Simulation summary

Bi₈Te₃ (R-3m) was studied in r2SCAN+D4, where its formation energy from the elements equals -0.1 eV/atom.

Within DD-RSH-CAM with spin-orbit coupling, LiCa₃AlAs₂S₂ (R3m) is found to have a calculated E_g^dir − E_g (DD-RSH-CAM) of 0.34 eV.

SrBi₄ZnO₁₂ (P2₁/m) was studied in r2SCAN+rVV10, where its formation energy from the elements equals -1.3 eV/atom.

NiPt₂Cu (R-3m) was studied in r2SCAN, where its B_0 equals 219 GPa.

The (213) face of Bi₄O₄Se₃ (Amm2) was studied in r2SCAN+rVV10, where its γ_surf equals 0.6 J/m^2.

Within r2SCAN, Ni₉Zn₂Ga₇ (P-31m) is found to have a formation energy from the elements of -0.3 eV/atom.

alpha-yttrium dicarbide was studied in r2SCAN+rVV10, where its D_calc equals 4.53 g/cm3, its energy above the convex hull of competing phases equals 49 meV/atom, its cohesive energy equals 6.97 eV/atom and its DOS at E_F equals 0.24 per eV per atom. As measured, it has a density of 4.528 g/cm³ (CaC2 type) and a cohesive energy of 6.81 eV per atom (tetragonal, atomization energy from thermochemical data at 298 K).

Within r2SCAN+rVV10, W₁₅Sn₂Bi₃ (P4/mmm) is found to have a formation energy from the elements of 0.1 eV/atom.

The (0001) face of Zr₂IrAl₃ (R-3m) was studied in r2SCAN, where its γ_surf equals 2.1 J/m^2.

Within RPBE, the (111) surface of Mg3Ni20As6 (Fm-3m) is found to have a ΔE_H (RPBE) of -0.37 eV, a RPBE adsorption energy of OH of 0.14 eV and a relative adsorption energy E_ad(H) − E_ad(OH) at the RPBE level of -0.51 eV.

Rb2MgSiTe2Se2 (Fmm2) was studied in QSGW, where its minimum direct band gap (QSGW) equals 4.09 eV.

Within HSE06, indium(I) iodide (InI) (Cmcm) is found to have a calculated bandgap of 1.6 eV.